revPBE+D3(BJ) predicts that Si2GeN4 (P21/m, monoclinic) has a formation energy per atom of -0.80 eV atom⁻¹.
r²SCAN+D3(BJ) gives AsF5 (I4/m) a relative permittivity ε_r (electronic contribution, averaged over directions) of 2.014, a directionally averaged long-wavelength refractive index of 1.419 and a double refraction (n_e − n_o) of 0.077.
DFT (LDA) predicts that the (110) surface of TiAu2 (I4/mmm) (12.1 Å film) has an average DOS within approximately ±0.2 eV of the Fermi level of 0.780 states/eV per atom and a largest atomic spin magnetic moment of 0.001 μB.
DFT-r2SCAN predicts that NiPtAl14 (Cmmm, orthorhombic) has a formation energy per atom of -0.20 eV atom⁻¹.